DFT results

1. trigonal YLaCCl2 in P3m1, #156: HSE06+D3 calculated E_gap 1.42 eV
2. antifluorite Rb2Te in Fm-3m, #225: HSE calculated E_gap 2.66 eV; vs measured: Rb2Te (phase not stated): band gap = 3.3 eV
3. Rb2SnBr6 in P-3m1: DD-r2SCANH with spin-orbit coupling calculated E_gap 3.50 eV
4. MnGeTe2 in Pm: HSE calculated E_gap 0.37 eV
5. V2RuIr in I4/mmm: GGA-PBE calculated E_gap 0.00 eV
6. rhombohedral YSbBr6 in R3, #146: HSE06+D3 calculated E_gap 3.98 eV
7. KNbSeBr4 in C2: HSE calculated E_gap 2.41 eV
8. rhombohedral NbKO3 in R3m, #160: G0W0 with spin-orbit coupling calculated E_gap 3.94 eV
9. orthorhombic CaLi2SiO4 in Pmn2_1, #31: r²SCAN calculated E_gap 5.81 eV
10. rhombohedral ZrBi2Cs2O6 in R-3, #148: r²SCAN calculated E_gap 3.69 eV
11. B2 MgSc in Pm-3m, #221: GGA-PBEsol calculated E_gap 0.00 eV
12. rhombohedral ThLi8O6 in R-3, #148: r²SCAN calculated E_gap 5.12 eV